Calculated properties

Calculations on Mg$_3$Pd$_4$Au (space group Pmmm, No. 47) with DFT-r2SCAN yield a total DOS at the Fermi energy calculated with SOC of 0.22 per eV per atom.